MoI₂* + H* → MoI* + HI* over the Mo/Si-terminated (110) face of tetragonal MoSi₂ by rev-vdW-DF2 (remark: a lower path, on which other bonds change too, may exist) → length of the breaking Mo-I bond in the transition state 4.36 Å, I-H bond length in the transition state (forming bond) 1.77 Å, rigid-slab imaginary frequency at the first-order saddle point, given as a positive number 293 cm⁻¹, net QTAIM charge on the adsorbate in the transition state -0.49 e, ΔZPE‡ (forward) -0.05 eV